First-principles data

Compound  Space group  Method  Result
LiRb₃Se₂  Ibam  r2SCAN+rVV10 shifted to the HSE06 gap  refractive index at long wavelengths 1.93; electronic permittivity 3.71; refractive index at 589 nm 2.04; birefringence at long wavelengths 0.056; birefringence at 589 nm 0.085; Abbe number 9.1
InRuEr₂  P4/mmm  r²SCAN  electrons per atom (filled shells, In 5p) 2.2; band centre from the Fermi level (filled shells, In 5p) -2.18 eV
Sn₃PtIrRhLa₃  P-6  r²SCAN  colour CIELAB (L*) 75; colour CIELAB (a*) 3; colour CIELAB (b*) 2; colour CIELAB (C*) 3
Au2Bi  Fd-3m  r²SCAN  field gradient Vzz (Bi) 0.00 ×10²¹ V/m²